{"compound": "NaAg3HfS4", "space_group": "Ima2", "method": "MS0", "remark": "doubtful: it includes the strain energy of another functional's geometry", "energy relative to the P-43m order [meV/atom]": 84.58}
{"compound": "Hg3ZnS4", "space_group": "Amm2", "system": "Imm2 order", "method": "HSEsol", "remark": "doubtful: it includes the strain energy of another functional's geometry", "energy relative to the P-43m order [meV/atom]": 10.87}